Calculated properties

* (101)-oriented alpha-cristobalite SiO2 with 4.9 Q3 Si-OH surface sites per nm², band of the C-C stretch of CH3 bonded to C (mixed with the torsion of OH bonded to Si; the lower in wavenumber of 2 such; one mode per cell) at the reacting site after the step O-HfCl3* + tBuOH → O-HfCl2(OtBu)* + HCl (earlier: HfCl4 binds at O-H and loses Cl as HCl), lateral cell size 1.6 nm²: r2SCAN+rVV10 (remark: the product may have lower forms) average length of the stretching bonds 1.522 Å, longitudinal Cartesian force constant between the bonded atoms 17.6 eV/Å², relative contribution of the named vibration to the band 45 %
* β-Si3N4(0001) with 6.0 NH2 and 6.0 NH per nm², band of the Si-N stretch of NH2 bonded to Si (mixed with the motion of the slab's own bonds; 4 modes per cell) at the reacting site before the step N-H* + SiMe3(NMe2) → N-SiMe2(NMe2)* + CH4, 1.5 nm² cell: PBEsol average length of the stretching bonds 1.732 Å
* uncovered (0001) face of ruthenium, band of the symmetric Si-C stretch of CH3 bonded to Ru and Si (one mode per cell) at the reacting site before the step SiMe3* → SiMe2* + Me* (earlier: SiMe3(NMe2) dissociates at its bond to NMe2), lateral cell size 1.0 nm²: PBEsol average length of the stretching bonds 1.933 Å
* bare Ir(111), band of the Ir-Si stretch of Si bonded to three C and Ir (mixed with the skeletal bend at Si bonded to three C and Ir; one mode per cell) at the reacting site before the step SiMe3* → SiMe2* + Me* (earlier: SiMe3(NMe2) dissociates at its bond to NMe2), 1.0 nm² cell: PBEsol average length of the stretching bonds 2.425 Å
* bare Si(100), with buckled dimers (p(2×2)), band of the antisymmetric C-H stretch of CH3 bonded to N (mixed with the C-H stretch of CH3 bonded to N; the lower in wavenumber of 2 such; 2 modes per cell) at the reacting site after the step HfCp(NMe2)3 → Hf(C5H5)(NMe2)2* + NMe2*, 1.2 nm² cell: r2SCAN+rVV10 (remark: the product may have lower forms) average length of the stretching bonds 1.100 Å, longitudinal Cartesian force constant between the bonded atoms 27.7 eV/Å², relative contribution of the named vibration to the band 79 %
* hydroxylated monoclinic HfO2(-111) with terminal and bridging OH densities of 2.3 and 2.3 nm⁻² respectively, band of the Hf-O stretch of O bonded to Hf and Si (one mode per cell) at the reacting site after the step O-H* + SiMe3Cl → O-SiMe3* + HCl, lateral cell size 1.3 nm²: rev-vdW-DF2 (remark: the product may have lower forms) average length of the stretching bonds 2.013 Å